| crystal | system | functional | d$_{NN}$(Zr–N) at q = +1 [Å] | off-centre displacement of the Zr atom at charge +1 [Å] |
|---|---|---|---|---|
| InN (indium nitride) | zirconium atom occupying an indium lattice site | DD-RSH-CAM | 2.07 | 0.02 |